Simulation summary

formula & symmetry & functional & ΔE$_{f}$ [eV atom⁻¹] \\
\hline
trigonal CaMg$_{2}$Bi$_{2}$ & P$\bar{3}$m1, trigonal & r²SCAN & -0.70 \\
monoclinic InMgSiN$_{3}$ & Cc, monoclinic & PET-OMat-S+D3(BJ) (machine-learned potential) & -0.90 \\